r2SCAN gives single-layer TiOBr2 with the NbOI2-type structure (uniform polarization reversal at fixed lattice) (remark: not checked against measurements) a uniform polarization reversal barrier of 115.54 meV per 8-atom cell.
r2SCAN predicts that single-layer NbOBr2 with the NbOI2-type structure (at +2% strain along the halogen-bridged axis with the other axis held, uniform polarization reversal at fixed lattice) (remark: not checked against measurements) has a uniform polarization reversal barrier of 24.49 meV per 8-atom cell.